First-principles data

compound; symmetry; method; spectral width of the indefinite-permittivity range [eV]; average interband contribution to Im(ε) in the 800–2500 nm range
Ni3Ge2 (nickel germanide); Cmcm; DFT-r2SCAN; 0.00; 24
Ca5Pd2Ag2; Cmce; DFT-r2SCAN; 0.00; 35
YCuSi (yttrium copper silicide); P-6m2; DFT-r2SCAN; 0.00; 29
TiV4Mo5 intermetallic; P4/mmm; DFT-r2SCAN; 0.00; 36
LaPd4Cu intermetallic; P-6m2; DFT-r2SCAN; 0.00; 29
Zr6PtAs2 (zirconium platinum arsenide); P-62m; DFT-r2SCAN; 0.00; 38
Ca2Pd2Pt intermetallic; C2/c; DFT-r2SCAN; 0.00; 27
Y6Pd2Zn intermetallic; Immm; DFT-r2SCAN; 0.00; 39
La4CuN (lanthanum copper nitride); Pmmn; DFT-r2SCAN; 0.00; 33
Hf3Pt3Zn2 intermetallic; P6_3/mcm; DFT-r2SCAN; 0.00; 37
PdSn5As4 (palladium tin arsenide); I4/mmm; DFT-r2SCAN; 0.00; 61
Ba3In8Ge3; Immm; DFT-r2SCAN; 0.00; 52
NiPdAs (nickel palladium arsenide); Pnma; DFT-r2SCAN; 0.00; 35
Ni3P2 (nickel phosphide); C2/m; DFT-r2SCAN; 0.00; 33
Zr8Pt3Ag intermetallic; P4/mmm; DFT-r2SCAN; 0.00; 39
Sr2Ag4Sn3Ge (strontium silver tin germanide); P-4m2; DFT-r2SCAN; 0.00; 30